Simulation summary

According to PBEsol, Ni₂₄OsSi₇ (Pm3̄m) has a formation energy of -0.42 eV per atom.
At the r2SCAN level, Ni₃IrN (Pm3̄m) shows a formation energy of 0.18 eV per atom.